Si$_{2}$H$_{6}$ on Si-terminated Mo$_{3}$Si(110)
functional: r2SCAN+rVV10//rev-vdW-DF2
remark: the same calculation in rev-vdW-DF2 missed its lab check; an adsorbate has partly split
chemisorption or physisorption energy (negative if bound): -1.86 eV
formation energy referenced to gas-phase SiH$_{4}$ and H$_{2}$: -1.74 eV

an isolated pair of neutral Cu and Nb atoms, lowest electronic state found, relative to the separate atoms
functional: scalar-relativistic Hartree-Fock
remark: not checked against measurements
V(r = 0.3 Å): 7680.0 eV
V(r = 0.35 Å): 5155.9 eV
V(r = 0.4 Å): 3589.2 eV
V(r = 0.45 Å): 2551.7 eV
V(r = 0.5 Å): 1868.1 eV
V(r = 0.6 Å): 1028.0 eV

aqueous cleavage of the Si-N bond of SiF2-NH in the ring SiF2NH(SiH2NH)2 (a cluster model of silicon nitride) by F⁻, with 3 extra explicit water molecules and 1 M etchant, via an associative route
functional: LC-ωPBE-D3(BJ)/SMD//B3LYP-D4
remark: this method missed its lab check; ωB97M-V's Si-N barriers are far below those from measured etch rates
Gibbs free energy barrier at 25 °C (largest rise from the reactants or any preceding minimum): 76.5 kJ/mol
log₁₀(k$_{TST}$/s⁻¹) per bond (25 °C, [etchant] = 1 M): -0.6

free pair of neutral helium and tellurium atoms, lowest state found, V(r)/(Z_1Z_2e²/4πε_0r)
functional: scalar-relativistic r2SCAN
remark: not checked against measurements
Coulomb screening function at an internuclear distance of 0.35 Å: 0.146
Coulomb screening function at an internuclear distance of 0.4 Å: 0.119
Coulomb screening function at an internuclear distance of 0.45 Å: 0.0985
Coulomb screening function at an internuclear distance of 0.5 Å: 0.0828
Coulomb screening function at an internuclear distance of 0.6 Å: 0.0600
Coulomb screening function at an internuclear distance of 0.7 Å: 0.0435

(100) silicon with a 2×1 dimer reconstruction and every dimer atom singly Cl-terminated, etch step (*Si)2(*SiCl)SiCl + HCl(g) → (*Si)2SiCl2 + *SiHCl (HCl breaking the Si-Si dimer bond; biaxially strained by +2%), computational cell spanning 1.23 nm² in the surface plane
functional: HSE06-D3(BJ)//r2SCAN+rVV10
remark: not checked against measurements
adsorption energy ΔE$_{ads}$ of the unreacted species (more negative = more strongly bound): -0.16 eV
reaction energy from separated reactants to product: -0.32 eV

reaction TiH(N(CH3)2)2Cl* → Ti(N(CH3)2)2Cl* + H* on Al-terminated Al3Ti(110)
functional: optB88-vdW//rev-vdW-DF2
remark: this method puts whole depositions too far uphill
reaction energy with each species adsorbed separately: 0.30 eV

gas-phase dissociative electron attachment e⁻ + YMe2(OH) → YMe2⁻ + OH
functional: PBE0-D3(BJ)//ωB97X-D3(BJ)
remark: not checked against measurements
thermochemical threshold E$_{th}$(0 K): 4.41 eV

dissociation of Rh(cyclo[CCHCHCHCH])(COD)* into Rh(COD)* and cyclo[CCHCHCHCH]* on the Rh(211) surface, cod: 1,5-cyclooctadiene
functional: harmonic transition-state theory on r2SCAN+rVV10//rev-vdW-DF2
remark: the same calculation in rev-vdW-DF2 missed its lab check on barriers; no saddle, and the path may rise further; the slab's lower magnetic state isn't used
log10 k$_{fwd}$ (s⁻¹) at 200 °C: 7.4
log10 k$_{fwd}$ (s⁻¹) at 300 °C: 8.4
log10 k$_{fwd}$ (s⁻¹) at 400 °C: 9.1
log₁₀(k_−1/s⁻¹), reverse step, per site with θ = 1 for each reacting adsorbate, T = 300 °C: 2.9

gaseous MgHEt, name: ethylhydridomagnesium
functional: ωB97M-V//ωB97X-D3(BJ)
proportion of C 2p character in the vertically ionised molecular orbital: 62 %
proportion of H 1s character in the vertically ionised molecular orbital: 29 %
contribution from outside the free atoms' occupied shells to the orbital emptied by vertical ionisation: 4 %
r.m.s. radius of the orbital that loses an electron on vertical ionisation: 1.9 Å

O at the asymmetric 31° grain boundary (-5 -3 4)/(-3 2 1) in θ-CuAl2, lowest arrangement found, 5.44 solute atoms per nm²
functional: r²SCAN
remark: not checked against measurements; the solute changed the boundary's structure
total segregation energy divided by the number of solute atoms (from the most stable site in bulk CuAl$_{2}$, negative if bound): -0.40 eV

surface step cyclo[CH$_{2}$CH$_{2}$CH$_{2}$CH$_{2}$CHCH]* → cyclo[CH$_{2}$CH$_{2}$CH$_{2}$CHCHCH]* + H* on the Si-terminated C54-TiSi$_{2}$(111) surface
functional: RPBE//rev-vdW-DF2
apparent activation barrier, referenced to the gas-phase reactant: 1.25 eV

amorphous phase of Si$_{4}$O$_{5}$N$_{2}$, one NH3 molecule, energetically preferred site in one glass model, centered 2.41 Å from the nearest atom of the unperturbed network, closest approach H–O at 1.53 Å
functional: r2SCAN+rVV10
remark: not checked against measurements; a learned potential made the glass; bonds of the glass change
solution energy E$_{sol}$ (gas-phase reference, negative = bound): -1.21 eV
zero-point energy (ZPE) contribution to the energy of solution: 0.16 eV

β-Ga2O3 in C2/m, C on O's site, on the O site with 3 Ga neighbours at a mean 1.91 Å, net spin 1 μB at charge +3 and 0 μB at charge +2, in a metastable form at charge +3
functional: DD-r2SCAN + one-dimensional multiphonon theory with HSE06 coupling
remark: it has rearranged away from the named sites; one charge is never the lowest (negative U); from an extrapolated curve; other routes probably dominate; such values missed their lab check badly, and real capture can be far faster
σ$_{n}$ (direct multiphonon, 300 K, q = +3): 1.5e-18 cm²

elementary step MoOCl$_{4}$* + * → MoOCl$_{3}$* + Cl* on tetragonal MoSi$_{2}$(112) with Si termination
functional: r2SCAN+rVV10//rev-vdW-DF2
remark: the same calculation in rev-vdW-DF2 missed its lab check; the surface itself rearranges; the barrier may be too low, as DFT didn't follow the whole path; it probably has a faster way to split
activation energy from the adsorbed reactant: 0.17 eV
apparent activation barrier, referenced to the gas-phase reactant: -3.10 eV

the gas-phase abstraction Ir(MeCp)(cod) + CH3 → Ir(cyclo[CH2CH2CHCHCH2CHCHCH])(MeCp) + CH4, cod: 1,5-cyclooctadiene
functional: PW6B95-D3(BJ)//ωB97X-D3(BJ)
remark: the same calculation in ωB97M-V missed its lab check on activation energies
enthalpy of activation at 298 K (doublet pathway, from separated reactants): 24.7 kJ/mol

the gas-phase reaction [Ga(OEt)]2 → 2 Ga(OEt)
functional: CCSD(T)//PBE0-D3(BJ)
remark: not checked against measurements
enthalpy of dissociation at 298 K: 128.5 kJ/mol

GaAs, gallium-site iridium
functional: r2SCAN with HSE06 band edges
minimum stable charge q$_{min}$: -1 e

the gas-phase reaction Al(CH3CH(CH3)O)(CH3)2 + SiH3NHSiH3 → Al(CH3CH(CH3)O)(N(SiH3)2)(CH3) + CH4, second reactant: a molecular model of an imide bridge; surface modeled: silicon nitride
functional: ωB97X-D3(BJ)
distance between the newly bonded Al and N atoms in the first product: 1.79 Å
MBO of the newly formed Al–N bond in product 1: 1.07
Hirshfeld charge q(Al) in the first product: 0.64 e
new H–C bond length in the second product: 1.10 Å
MBO of the newly formed H–C bond in product 2: 1.00

diamond-cubic Ge in Fd-3m, Bi on Ge's site next to a vacancy of Ge, net spin 1 μB at charge -2 and 0 μB at charge -3
functional: HISS
remark: other motions may carry the capture; the carrier moves to other atoms on the way, and a lower barrier may exist; such barriers missed their lab check, and real ones can be far lower
nonradiative hole capture barrier in the Marcus approximation, charge state -3 before capture: 1.22 eV

bare Co(0001) surface, bis(ethylcyclopentadienyl)ruthenium adsorbed on a full inhibitor layer of butanal (bound by butanal → C4H7O* + ½ H2; 6.1 per nm²), less one molecule per cell,, cell footprint 1.47 nm², gas pressure set to 10 Pa
functional: transition-state theory on rev-vdW-DF2//r2SCAN+rVV10
remark: not checked against measurements; the reference layer relaxed to a lower form; with estimated vibrations
log10 of the equilibrium fractional coverage of the molecular (non-dissociated) precursor state at 250 °C, ignoring its reactions: -11.2

ZrSe$_{2}$ bilayer with antiparallel layers shifting laterally from AbC AcB to AbC BaC stacking order, +4% in-plane biaxial strain, sites labeled bottom to top, uppercase for anions and lowercase for cations
functional: rev-vdW-DF2
remark: not checked against measurements
in-plane lattice parameter a constrained to the monolayer value with the stated strain applied: 3.919 Å
change in the electrostatic potential step (top vacuum minus bottom vacuum): -94.4 mV
switchable 2D polarization (half the absolute change in out-of-plane dipole moment per unit area): 0.418 pC/m
2D elastic tensor component C$_{11}$ of one layer: 52.2 N/m
2D elastic tensor component C$_{12}$ of one layer: 5.6 N/m

In4AsP3 in P-43m, interstitial H, an ordered alloy, with the pure elements as reservoirs
functional: r2SCAN+rVV10 with HSE06 band edges
remark: a lower state may be missing; not checked against measurements
formation energy for E$_{F}$ in the middle of the band gap: 0.77 eV
favored charge state for the Fermi level at the gap center: 1 e

H$_{2}$ adsorbed on F-precovered Mo(321) with 10.8 F atoms per nm², 1.11 nm² of surface per periodic cell
functional: rev-vdW-DF2
q$_{Bader}$(ads): 0.01 e
adsorbate-induced work function change: -0.02 eV
wavenumber of the stiffest harmonic adsorbate mode: 4272 cm-1

interstitial H in amorphous In-Ga-O with an In/Ga atomic ratio of 1/1, Fermi level at the conduction band edge, relative to ½H$_{2}$
functional: HSE06
remark: a learned potential made the glass; not checked against measurements
σ(E$_{f}$) over sites, q = +1: 0.25 eV
standard deviation σ of the site-resolved formation energies at charge -1 (hydridic H only at charge -1): 0.23 eV